First-principles data

## α-cristobalite SiO2(101) with 4.9 single silanols per nm², C atom (in a molecule with no bond to the surface; bonded to 2 H, N and C; one of 4 alike) of intact adsorbed Hf(NEtMe)4, coverage 0.61 per nm²
HSE06 ΔSCF on r²SCAN+rVV10 geometries results
remark: its lab check passed, but had no case like this; at best metastable, as a reacted form is lower
binding energy Eb of the carbon 1s level with respect to the vacuum level of the surface without adsorbates (calibrated to one measured line): 290.94 eV

## clean α-Al2O3(0001), C atom (in C2H6FSi; bonded to 3 H and Si; one of 2 alike) of reacted SiMe3F (split into C2H6FSi (on Al and O) and CH3 (on Al)), 0.73 nm⁻² coverage
r²SCAN ΔSCF on r²SCAN+rVV10 geometries results
remark: its lab check passed, but had no case like this; other products may be lower
binding energy Eb of the carbon 1s level with respect to the vacuum level of the surface without adsorbates (calibrated to one measured line): 289.53 eV

## Ru(0001), with a full layer of H in fcc hollows, C atom (in C9H24NO3Si, which has no bond to the surface; bonded to 2 H, C and Si) of reacted (3-aminopropyl)triethoxysilane (turned into C9H24NO3Si (with H from the slab, with no bond to the surface)), coverage 0.63 per nm²
PBEsol ΔSCF on r²SCAN+rVV10 geometries results
remark: its lab check passed, but had no case like this; other products may be lower; the hole is probably overscreened in this small cell
binding energy Eb of the carbon 1s level with respect to the Fermi energy after calibration to one experimental line: 285.02 eV